1. wurtzite GaN in P6<sub>3</sub>mc, Fe–B complex (Fe<sub>Ga</sub>–B<sub>Ga</sub>), charge -1, spin 2, about C1 symmetry, nucleus: Ga with 4 N at 1.91 to 1.97 Å, 3.19 Å from the atom with the most spin: PBEsol on HSE06 geometries (remark: the isotropic part lacks core polarization) isotropic hyperfine parameter a(⁶⁹Ga) 13.6 MHz, b(⁶⁹Ga) (axial hf term, A∥ = a + 2b) 0.68 MHz